Computed values

## 3C-carborundum, Hᵢ-C_Si complex, 3C polytype, charge 0, spin 1/2, about C3v symmetry, nucleus: C with 4 Si at 1.88 to 1.89 Å, 4.37 Å from the atom with the most spin, mean of 3 alike
r²SCAN on HSE06 geometries results
remark: in a test radical the isotropic part was over 25% off the all-electron value
isotropic ¹³C hyperfine coupling a: 24.1 MHz
axial ¹³C hyperfine coupling b (A∥ = a + 2b): 1.12 MHz